Calculated properties

| Crystal | Case | Theory | Remark | Co 2p3/2 core-level binding energy (CLBE, Fermi-level reference, aligned to one measured peak) [eV] |
|---|---|---|---|---|
| bare Co(0001) | surface Co atom (bonded to 9 Co, and to S of the adsorbate; 0.1 Å above the adsorbate-free surface's top heavy atom; one of 2 alike) beside intact adsorbed PhSH, coverage 1.19 per nm² | RPBE ΔSCF on r2SCAN+rVV10 geometries | its lab check passed, but had no case like this; its calibration, in a metal, may not carry over; at best metastable, as a reacted form is lower; about the mean of a spin-split line | 778.18 |